Calculated properties

Formula  Space group  System  Method  Remark  Result
ZrGaH<sub>3</sub>  C2/c  -  DFT (PBEsol)  -  electronic density of states near the Fermi level (within about 0.4 eV) 0.208 states/eV per atom
TaMoSe<sub>4</sub>  P-6m2  -  optB86b-vdW  -  electronic density of states near the Fermi level (within about 0.4 eV) 0.363 states/eV per atom
Ti2MnOs  Fm-3m  -  r²SCAN+rVV10  doubtful  electronic density of states near the Fermi level (within about 0.4 eV) 0.596 states/eV per atom; spin polarization near E<sub>F</sub> -65.29 %
CoNi<sub>2</sub>Ge<sub>6</sub>  Immm  -  DFT (LDA)  -  electronic density of states near the Fermi level (within about 0.4 eV) 0.398 states/eV per atom
BaPb<sub>3</sub>  R-3m  -  DFT (r2SCAN)  -  electronic density of states near the Fermi level (within about 0.4 eV) 0.478 states/eV per atom
NbMoSe<sub>3</sub>Te  P3m1  arsenic at the selenium position (site 1 of 3), 1 in 12  r²SCAN+D3(BJ)  doubtful: the cells may differ in a second way, such as a distortion that only some of them made, so their differences needn't come from the stated change  electronic density of states near the Fermi level (within about 0.4 eV) 0.492 states/eV per atom
GeSi<sub>2</sub>C<sub>2</sub>Sn  P3m1  -  DFT (r2SCAN)  -  electronic density of states near the Fermi level (within about 0.4 eV) 0.092 states/eV per atom
ThWB<sub>4</sub>  Cmmm  yttrium at the thorium position, 1 in 4  DFT (r2SCAN)  -  electronic density of states near the Fermi level (within about 0.4 eV) 0.274 states/eV per atom
CaLaCd2  Fm-3m  neutral Ca-on-La antisite, 32-atom cell  WC  -  electronic density of states near the Fermi level (within about 0.4 eV) 0.711 states/eV per atom
CdAuP<sub>3</sub>  C2/m  -  revPBE  -  electronic density of states near the Fermi level (within about 0.4 eV) 0.239 states/eV per atom
Si13C3  Pm  neutral Si vacancy (site 4 of 13), 32-atom cell  DFT (r2SCAN)  -  electronic density of states near the Fermi level (within about 0.4 eV) 0.153 states/eV per atom
Ta<sub>3</sub>CN<sub>2</sub>  Cm  -  r²SCAN+SOC  -  electronic density of states near the Fermi level (within about 0.4 eV) 0.212 states/eV per atom
MoReS<sub>2</sub>Te<sub>2</sub>  Imm2  chlorine at the sulfur position (next to 2 Mo and 1 Re), 1 in 8  DFT (PBEsol)  doubtful  electronic density of states near the Fermi level (within about 0.4 eV) 0.338 states/eV per atom
Ag<sub>6</sub>AlSb  Pmm2  -  rSCAN  -  electronic density of states near the Fermi level (within about 0.4 eV) 0.241 states/eV per atom
In3P2As  P-3m1  Cd substituting for In (next to 3 As and 3 P), 16.7% Cd  WC  -  electronic density of states near the Fermi level (within about 0.4 eV) 0.486 states/eV per atom
AcN (actinium nitride)  P6<sub>3</sub>mc  -  LAK  -  electronic density of states near the Fermi level (within about 0.4 eV) 0.032 states/eV per atom
LiMg<sub>3</sub>Ag<sub>4</sub>  Im-3m  -  DFT (PBE)  -  electronic density of states near the Fermi level (within about 0.4 eV) 0.307 states/eV per atom
Sc<sub>3</sub>TiN<sub>4</sub>  Pm-3m  -  vdW-DF-cx  doubtful  electronic density of states near the Fermi level (within about 0.4 eV) 0.170 states/eV per atom
MoVS<sub>4</sub>  P-6m2  -  vdW-DF2  -  electronic density of states near the Fermi level (within about 0.4 eV) 0.263 states/eV per atom; spin polarization near E<sub>F</sub> -23.33 %; largest local spin magnetic moment μ<sub>spin</sub> 0.749 μB
Ti<sub>2</sub>CN  R-3m  -  DFT (LDA)  -  electronic density of states near the Fermi level (within about 0.4 eV) 0.320 states/eV per atom
ZrVCo2Si2  Pmn21  -  DFT (PBEsol)  -  electronic density of states near the Fermi level (within about 0.4 eV) 0.817 states/eV per atom
Ge<sub>2</sub>InSbTe<sub>5</sub>  P3m1  arsenic at the tellurium position (site 3 of 5), 1 in 20  DFT (LDA)  -  electronic density of states near the Fermi level (within about 0.4 eV) 0.305 states/eV per atom
ScZrCo<sub>2</sub>In  Cmmm  -  DFT (PBEsol)  -  electronic density of states near the Fermi level (within about 0.4 eV) 0.999 states/eV per atom
PtSn4  C2/c  neutral Pt vacancy, 30-atom cell  DFT (PBEsol)  -  electronic density of states near the Fermi level (within about 0.4 eV) 0.399 states/eV per atom
CaPt<sub>5</sub>  P6/mmm  -  DFT (r2SCAN)  -  electronic density of states near the Fermi level (within about 0.4 eV) 0.613 states/eV per atom
FeCo<sub>2</sub>Ni  P4/mmm  -  WC  -  electronic density of states near the Fermi level (within about 0.4 eV) 1.058 states/eV per atom; spin polarization near E<sub>F</sub> -31.74 %; largest local spin magnetic moment μ<sub>spin</sub> 2.590 μB
HfNb2Zr2N5  Cm  -  DFT (PBE)  -  electronic density of states near the Fermi level (within about 0.4 eV) 0.335 states/eV per atom
fluorite-type CoSi2  Fm-3m  neutral Co interstitial, 24-atom cell  DFT (r2SCAN)  -  electronic density of states near the Fermi level (within about 0.4 eV) 0.319 states/eV per atom
InAlCTe  R3m  neutral Te vacancy, 28-atom cell  DFT (r2SCAN)  -  electronic density of states near the Fermi level (within about 0.4 eV) 0.174 states/eV per atom
MnCoP  Pnma  -  WC  -  electronic density of states near the Fermi level (within about 0.4 eV) 0.549 states/eV per atom; spin polarization near E<sub>F</sub> -13.55 %; largest local spin magnetic moment μ<sub>spin</sub> 2.551 μB
ordered Zr<sub>0.4</sub>Ti<sub>0.6</sub>  Cm  niobium at the titanium position (site 2 of 6), 1 in 18  DFT (PBEsol)  doubtful: the average over energy may be far from the value at the Fermi level itself, and can even change the other way  electronic density of states near the Fermi level (within about 0.4 eV) 1.314 states/eV per atom
SnO (tin monoxide)  Pmmn  under -1.6% of biaxial strain in the (100) plane  MS2  doubtful  electronic density of states near the Fermi level (within about 0.4 eV) 0.054 states/eV per atom